Si dangling bond (backed by three C) with N in place of the Si near the interface of nitrided SiO2 on the polar faces of 4H-SiC, depth 0.7 Å into 4H-SiC measured from interface 1, the (0001) Si face of 4H-SiC facing nitrided SiO₂; HISS (remark: one site in one model; one charge is only metastable; the same calculation in HSE06 missed its lab check); ε(+2/+1) − E_VBM, 4H-SiC -0.28 eV; ε(-1/-2) − E_VBM, 4H-SiC 3.81 eV